Simulation summary

r2SCAN meta-GGA predicts that TaAlB (space group Cmcm, no. 63) has a shear modulus G of 140 GPa and a Young's modulus of elasticity of 344 GPa.
r2SCAN+rVV10 predicts that Fm-3m NbN(100) on Fd-3m LaMg2(100) has a work per unit area to separate the interface into two free surfaces of 1.89 J/m², a minimum distance across the interface d_min of 2.12 Å and a contact potential difference Φ(film) − Φ(substrate) of -0.398 eV.